DFT results

| compound | space group | case | functional | remark | E_vac − E_VBM [eV] |
|---|---|---|---|---|---|
| tetragonal TiCdCu2S4 | I-42m | (100) slab, 13.6 Å film | r²SCAN | - | 6.41 |
| WMoSe3Te | Pmc21 | sheet, 1 layer | PBE+D3(BJ) | doubtful | 5.25 |